the gas-phase protolysis Sn(CH3)4 + HI → Sn(CH3)3I + CH4 was studied in transition-state theory with Eckart tunneling on ωB97M-V//ωB97X-D3(BJ) (remark: this method missed its lab check on rates), where its log10 of the high-pressure-limit rate constant (cm³ molecule⁻¹ s⁻¹) at 100 °C equals -24.2, its log10 of the high-pressure-limit rate constant (cm³ molecule⁻¹ s⁻¹) at 200 °C equals -21.9, its log10 of the high-pressure-limit rate constant (cm³ molecule⁻¹ s⁻¹) at 300 °C equals -20.3 and its log10 of the high-pressure-limit rate constant (cm³ molecule⁻¹ s⁻¹) at 400 °C equals -19.1.
the reaction AlCl3* → AlCl2* + Cl* on Al/Ni-terminated NiAl(110) precovered with 3.2 PF3 per nm² (0.94 nm² cell) was studied in harmonic transition-state theory on RPBE//rev-vdW-DF2 (remark: may be too fast, as any rise to the separated fragments isn't counted; the reactant is unbound in this method, so this means little), where its log10(k1/s⁻¹), forward step, T = 200 °C equals 10.7, its log10(k1/s⁻¹), forward step, T = 300 °C equals 11.1 and its log10(k1/s⁻¹), forward step, T = 400 °C equals 11.4.
The reaction N2H4 → NHNH2* + H* (dissociative adsorption) on Pd(111) clean surface (1.05 nm² cell) was studied in transition-state theory on rev-vdW-DF2//r²SCAN+rVV10 (remark: r2SCAN+rVV10 missed its lab check on barriers; its electronic state is in doubt), where its base-10 logarithm of the per-site rate (s⁻¹, per free site) of barrier crossing from the gas at 1 Torr and 300 °C equals 4.8, its base-10 logarithm of the per-site rate (s⁻¹, per free site) of barrier crossing from the gas at 1 Torr and 400 °C equals 4.3, its log10(k/s⁻¹) from the adsorbed state at 100 °C equals 3.3, its log10(k/s⁻¹) from the adsorbed state at 200 °C equals 5.3, its log10(k/s⁻¹) from the adsorbed state at 300 °C equals 6.6 and its log10(k/s⁻¹) from the adsorbed state at 400 °C equals 7.6.
The etch step *HfCl + HCl(g) → *HfCl-Cl + H (on 1 O), where Cl is shared with Hf (HCl splitting its H-Cl bond; once the site has reacted with 1 HCl) on clean m-HfO₂(1̄11) (1.31 nm² cell) was studied in r²SCAN+rVV10 (remark: the saddle covers only a later part of the step), where its TS Bader partial charge on the reacting Hf atom equals 2.70 e, its TS Bader partial charge on the reacting O atom equals -1.32 e, its TS Bader partial charge on the reacting Cl atom equals -0.72 e and its TS Bader partial charge on the reacting H atom equals 0.62 e.
Within rev-vdW-DF2//r²SCAN+rVV10, the reaction Ta(NMe2)5 → Ta(NMe2)4* + NMe2* (dissociative adsorption) on bare wurtzite ZnO(10-10) (1.34 nm² cell) (remark: not checked against measurements; a structure isn't fully relaxed; charge probably enters the slab's conduction band, so it's sensitive to the k-mesh and method) is found to have a reaction energy at the most stable site found, from separated reactants to product of -2.52 eV.
the post-reaction complex of the ligand exchange TaH(CH₃)₂Cl₂ + AlH₃ → TaH₂(CH₃)Cl₂ + AlH₂(CH₃) in the gas phase (singlet) was studied in ωB97X-D3(BJ), where its Al–C separation for the bond created by the reaction equals 1.95 Å and its Mayer bond order (MBO) of the Al–C bond created during the reaction equals 1.09.
the reaction AlCl3* → AlCl2* + Cl* on Al/Ir-terminated IrAl(110) precovered with 9.8 F per nm² (1.02 nm² cell) was studied in RPBE//rev-vdW-DF2 (remark: the layer has a lower arrangement that the search missed; the surface itself rearranges; counts from the reactant's rearranged layer; the search may have missed a lower arrangement of the layer; may include a further rebuilding of the surface; it binds differently on the clean surface; the clean surface's value is doubtful), where its ETS(covered) − ETS(clean), both relative to the gas phase equals -0.06 eV.
The reaction La-O + NH3 → La-NH2 + H-O of one molecule with one La-O bond in amorphous-phase La₂Si₂O₇ (at one 2.36 Å bond picked for a low transition state, with the attacked La bonded to 7 O, and the leaving O to 3 La at angles of 109° and 110° to the bond) was studied in r²SCAN+rVV10 (remark: not checked against measurements; a learned potential made the glass; other bonds change too; the search is unsure in glasses with a metal), where its energy of the molecular precursor state relative to the gas-phase molecule plus the empty glass equals -0.02 eV.
a 5-layer stack of H-MoTe2 in AbA BcB AbA CaC AbA stacking (sites lettered from the bottom, anions in capitals) was studied in r²SCAN+rVV10 (remark: not checked against measurements), where its average electrostatic potential at the atoms of layer 2 relative to those of layer 1 (layers numbered from the bottom) equals -41.7 mV, its charge transfer (CT) in electrons from lower layer 1 to upper layer 2 equals 1.43 ×10¹² cm⁻², its average electrostatic potential at the atoms of layer 3 relative to those of layer 2 (layers numbered from the bottom) equals 50.4 mV, its charge transfer (CT) in electrons from lower layer 2 to upper layer 3 equals -1.57 ×10¹² cm⁻², its average electrostatic potential at the atoms of layer 4 relative to those of layer 3 (layers numbered from the bottom) equals 50.9 mV and its charge transfer (CT) in electrons from lower layer 3 to upper layer 4 equals -1.59 ×10¹² cm⁻².
Within LC-ωPBE-D3(BJ)/SMD//B3LYP-D4, Ga–As bond cleavage in Ga(OH)₂(H₂O)-AsH₂ (a cluster model of GaAs) by HF in aqueous solution (1 further explicit water, etchant at 1 mol/L, a path on which the metal first binds the new group) (remark: this method missed its lab check; includes the metal's uptake of water; the metal may hold too few waters) is found to have a Gibbs energy change ΔG for forming the prereaction complex from the separated reactants at 25 °C of -3.8 kJ/mol, a Gibbs free energy of the first transition state (Ga-F bond formation and 2 H transfers) relative to the separated reactants at 25 °C of 31.5 kJ/mol, a ΔG(INT1) at 25 °C relative to separated reactants (scissile bond intact, incoming non-water ligand coordinated to the metal) of -21.4 kJ/mol, a TS2 free energy vs. free reactants (3 H transfers, 25 °C) of 38.5 kJ/mol, a free energy of intermediate 2, with the bond unbroken and a new non-aqua ligand on the metal centre, relative to the isolated reactants at 25 °C of -5.1 kJ/mol and a ΔG(separated reactants → product complex) at 25 °C of -7.6 kJ/mol.
Within r²SCAN with a full core hole, an O atom (neighbours Zn at 1.96 Å (which has 4 O), In at 2.06 Å (5 O), In at 2.10 Å (5 O); 2.63 Å from the defect) at an O vacancy (charge 0; the missing O was bonded to 2 Ga and 1 Zn; nearest metals Ga at 1.5 Å, Zn at 1.8 Å, In at 2.5 Å, Ga at 3.0 Å and Zn at 3.2 Å) in non-crystalline In–Ga–Zn oxide with [In]:[Ga]:[Zn] = 2:3:1 (1 eV broadening, energy scale calibrated to ZnO's measured peak) (remark: such values missed their lab check; a learned potential made the glass) is found to have a X-ray absorption onset E_onset at the O K edge (0.25 Mb criterion) of 530.94 eV, an O K-edge XAS intensity-weighted average energy (IWAE, 528–548 eV) of 538.53 eV, an energy of the 1st of 3 peaks in the oxygen K-edge X-ray absorption spectrum of 533.1 eV, an O K-edge absorption peak energy (2nd of 3 peaks) of 537.1 eV and an energy of the 3rd of 3 peaks in the O K-edge XAS spectrum of 540.0 eV.
An In atom (bonded to 5 O at 2.10 to 2.24 Å) in non-crystalline In–Ga–Zn oxide with [In]:[Ga]:[Zn] = 1:1:4 (defect-free, quenched sample 6) was studied in LAK on r²SCAN geometries (remark: such values missed their lab check, which had only other elements; a learned potential made the glass), where its indium-115 quadrupolar coupling C_Q equals -99 MHz.
The Sn impurity on the (110) surface of wolfram (W) [Im3̄m] (unreconstructed, with the step along [1-11], on the vicinal (5 4 -1) surface with terraces 11.6 Å wide, one Sn per 8.2 Å of step, with Sn in place of a top-layer W atom in the terrace's middle) was studied in PBEsol, where its height h above the ideal (unrelaxed) terrace equals 0.55 Å and its minimum Sn-W distance equals 2.84 Å.
Within PBEsol on HSE06 geometries, C on O's site next to Ga on Al's site in α-Al2O3 [R-3c] (charge +3, spin 1/2, about C1 symmetry, nucleus: O with 1 C at 1.42 Å and 3 Al at 1.95 to 2.08 Å, 1.42 Å from the atom with the most spin) is found to have a ¹⁷O hyperfine coupling (Axx + Ayy + Azz)/3 of -3.67 MHz, an anisotropic ¹⁷O hyperfine coupling constant b (A∥ = a + 2b) of -13.5 MHz, a ¹⁷O NQCC of -7.29 MHz and a site spin magnetisation (Voronoi-cell integration) of 0.075 electrons.
Within RPBE, a Si dangling bond (backed by two Si and one Ge, a centre of the Pb family) near the interface of SiO2 on Si0.5Ge0.5(001) strained to Si (0.9 Å into the Si0.5Ge0.5 from interface 1, total charge 0, reaction: Si-Cl + H2O → Si-OH + HCl) (remark: one path at one site in one model; not checked against measurements) is found to have an energy of the initial state with respect to a lone neutral passivated site and a free H₂O molecule of 0.84 eV, a transition-state energy relative to the isolated neutral passivated site and gas-phase H₂O of 1.46 eV and an E_final − [E(isolated neutral passivated site) + E(H₂O, gas)] of 1.33 eV.
Within LAK on r²SCAN geometries, a Zn atom (bonded to 4 O; 3.92 Å from the defect) at interstitial H (charge -1; as a hydroxyl; nearest metals Ga at 2.4 Å, Ga at 2.4 Å, Ga at 2.7 Å, Zn at 2.8 Å and Ga at 3.1 Å) in Ga-Zn-O in the amorphous phase (Ga:Zn at. ratio 2:1) (remark: such values missed their lab check; a learned potential made the glass; metals trap two of the electrons; includes a lasting rearrangement of the glass) is found to have a ⁶⁷Zn NQCC (C_Q) of -11.5 MHz.
Within HSE06, a N-on-O substitution adjacent to interstitial H in cubic scandium sesquioxide [Ia3̄] (in its lowest form at each charge) (remark: the pair may not be bound; not checked against measurements) is found to have a transition level ε(0/2-) measured from the VBM of 4.67 eV, a d(ET − EV)/dp, 0/-2 level of 14 meV/GPa and a d[EC − ε(0/-2)]/dP of -5 meV/GPa.
The band of the antisymmetric Si-C stretch of CH3 bonded to Si (mixed with the rock of CH3 bonded to Si; 2 modes per cell) at the reacting site after the step Si-H* + SiMe3(NMe2) → Si-SiMe3* + HNMe2 on H-passivated Si(110) surface with one H bonded to each top-layer Si (1.3 nm² cell) was studied in rev-vdW-DF2 (remark: not checked against measurements; the product may have lower forms), where its IIR per cell (E ⊥ surface) equals 0.0 km/mol.
the gas-phase ligand exchange Ir(cod)Cp + Al(CH3)3 → Ir(CH3)(cod) + Al(CH3)2Cp (cod: 1,5-cyclooctadiene) was studied in ωB97M-V//ωB97X-D3(BJ), where its Eckart tunnelling factor κ at 100 °C for the highest TS equals 1, its Eckart tunnelling factor κ at 200 °C for the highest TS equals 1, its Eckart tunnelling factor κ at 300 °C for the highest TS equals 1 and its Eckart tunnelling factor κ at 400 °C for the highest TS equals 1.
Within r2SCAN, antipolar orthorhombic (Pbca) ZrO₂ doped with 6.25 cat.% Ce (clamped to the polar phase's (001) plane at +2% biaxial strain, in its own lowest orientation, one quasi-random Zr30Ce2O64 cell) (remark: not checked against measurements) is found to have a total energy relative to the ferroelectric orthorhombic (Pca2_1) film of -7.3 meV per formula unit.
Within ωB97M-V/SMD//B3LYP-D4, the first transition state for Si-N bond breaking in aqueous etching of SiBN (cluster model Si(NH₂)₃-NHBH₂, H2O attack assisted by H₃PO₄) (3 further explicit waters, etchant at 1 mol/L, associative path; at this point: Si-O forms) is found to have a Si-N WBO (bond to leaving group) of 0.73, a q_IAO(central Si) of 1.80 e, a net atomic charge of the leaving N from IAO population analysis of -0.97 e and a Wiberg bond order (WBO) of the forming silicon–oxygen bond of 0.03.
an MFM capacitor at V = 0 (film: Pca21 HfO₂ (001), both electrodes: Nb (110)) (8 cation planes thick, bcc Nb strained to fit the film, abrupt single-domain model, polarization counted from cubic fluorite) was studied in r²SCAN+rVV10 (remark: not checked against measurements), where its out-of-plane internal field E_int in the film (positive if parallel to the polarization) equals 2.7 MV/cm.
Within HSE06, a N-on-O substitution adjacent to a Si-on-Hf antisite in zircon-type hafnium(IV) silicate (charge 0, spin 1/2, about Cs symmetry, nucleus: N with 2 Si at 1.78 to 1.93 Å and 1 Hf at 2.41 Å, part of the defect and with the most spin) is found to have an atomic p spin population ρp (PAW sphere) of 0.567 electrons.
Within r2SCAN, a Zn atom (bonded to 5 O; 3.74 Å from the defect) at an O vacancy (charge 0; the missing O was bonded to 2 Ga and 2 Zn; nearest metals Zn at 1.5 Å, Ga at 1.5 Å, Zn at 2.3 Å, Ga at 2.3 Å and Ga at 3.5 Å) in non-crystalline In–Ga–Zn oxide with [In]:[Ga]:[Zn] = 1:3:2 (remark: not checked against measurements; a learned potential made the glass; with the core hole its sign may differ) is found to have an initial-state ΔBE(Zn 1s) vs. the Zn mean in the defect-free film of -0.09 eV and a Zn 1s binding energy shift without final-state effects, relative to the same atom in the absence of the defect of -0.05 eV.
Within r²SCAN+rVV10, a lone Hf adatom at a step of Pt(100) whose edge runs along a close-packed row (remark: this method missed its lab check on metal adatoms; the program warned about an electronic state; one such structure, met by chance) is found to have an Ead from the free atom, after surface incorporation or rearrangement of -10.621 eV.
the aqueous cleavage of the Hf-N bond of HfF3-NHHf(OH)3 (a cluster model of the oxidised surface of a nitride of Hf) by F⁻ (3 further explicit waters, etchant at 1 mol/L, a path on which the metal first binds the new group) was studied in LC-ωPBE-D3(BJ)/SMD//B3LYP-D4 (remark: this method missed its lab check; includes the metal's uptake of water; the metal may hold too few waters; forms with a further bridge, which can be much lower, were left out), where its Gibbs energy change ΔG for forming the prereaction complex from the separated reactants at 25 °C equals -162.6 kJ/mol, its ΔG‡(TS1) vs. separated reactants (Hf–F formation, 25 °C) equals -146.9 kJ/mol, its G(intermediate) − G(separated reactants) at 25 °C (bond intact, new non-aqua ligand on the metal) equals -235.3 kJ/mol, its Gibbs free energy change ΔG on going from the separated reactants to the second TS (Hf–N scission) at 25 °C equals -133.1 kJ/mol and its ΔG(separated reactants → product complex) at 25 °C equals -255.9 kJ/mol.
interstitial H near the interface of HfSiO4 on Si(001) (0.2 Å into the amorphous HfSiO4 from interface 1, the upper (001) face of Si against HfSiO4, bonded to 1 Hf + 1 Si at charge +1, bonded to 1 Si at charge -1) was studied in TASK (remark: one site in one model; one charge is only metastable; includes a wider rearrangement of the stack; its rebonding leaves an atom further out short of a bond; not converged with the cell's size; the same calculation in HSE06 missed its lab check), where its ε(+1/0) − E_VBM, Si equals 1.68 eV.
Cd on Ga's site next to interstitial F in wurtzite GaN [P63mc] (in its lowest form at each charge) was studied in r2SCAN (remark: the pair may not be bound; not checked against measurements), where its P_min (q = -2, EF at VBM), lowest principal value of the elastic dipole tensor Pij (P > 0 for expansion) equals 18.8 eV, its P2 (principal elastic dipole components ordered P1 ≤ P2 ≤ P3, positive = expansive), q = -2, EF = E_VBM equals 20.2 eV and its maximum eigenvalue of the elastic dipole tensor Pij for q = -2 and EF = E_VBM (positive = expansive) equals 23.6 eV.
Within r²SCAN+rVV10, the etch step (*Ge)2(*GeH)Ge(OH) + HF(g) → (*Ge)2(*GeH)GeF + H2O(g) (HF replacing OH) on slab of Ge(100)-(2×1) with one OH and one H bonded to every dimer, OH lining one side of the row and H the other (at the Ge that starts bonded to O at 1.80, Ge at 2.44, Ge at 2.45 and Ge at 2.52 Å, whose 1.80 Å bond breaks, 1.28 nm² cell) (remark: its k-points omit Γ, so the gap may be too wide) is found to have a highest occupied orbital energy of the initial slab on the absolute vacuum scale of -5.08 eV, an energy of the lowest unoccupied state of the initial slab, referenced to vacuum of -3.68 eV and a top of the slab's occupied states relative to vacuum at the end of the step, with any evolved gas removed of -5.34 eV.
The band of the bend of OH bonded to Si (mixed with the Si-O stretch of OH bonded to Si; motion of the slab's own bonds; 2 modes per cell) at the reacting site before the step O-H* + SiMe3Cl → O-SiMe2Cl* + CH4 on (101) surface of α-cristobalite SiO₂ with 4.9 Q³ silanols/nm² (1.6 nm² cell) was studied in PBEsol (remark: such values missed their lab check in r2SCAN+rVV10), where its ω_harm (intensity-weighted mean) equals 992 1/cm.
platinum dialuminide (PtAl₂) [Fm3̄m] (fluorite-type structure, in uniaxial strain normal to (100), lateral lattice held) was studied in PBEsol, where its Cauchy stress at 1.2% tensile strain equals 2.14 GPa, its Cauchy stress at 3% tensile strain equals 5.09 GPa, its Cauchy stress at 6% tensile strain equals 9.45 GPa, its Cauchy stress at 9% tensile strain equals 13.2 GPa, its Cauchy stress at 12% tensile strain equals 16.4 GPa and its Cauchy stress at 15% tensile strain equals 19.1 GPa.
A surface Ir atom (bonded to 9 Ir, and to Cl of the adsorbate; 1.2 Å below the adsorbate-free surface's top heavy atom; one of 3 alike) beside reacted SnCl4 (split into ClSn (on Ir) and 3 × Cl (on Ir)) on Ir(111) surface with a 1/4 ML (2×2) oxygen overlayer in fcc hollow sites (coverage 0.98 per nm²) was studied in r²SCAN+rVV10 (remark: other products may be lower), where its lower end of the Ir–Ir bond-length range equals 2.71 Å, its maximum Ir–Ir bond length equals 2.73 Å and its iridium–chlorine bond distance to the adsorbate equals 2.37 Å.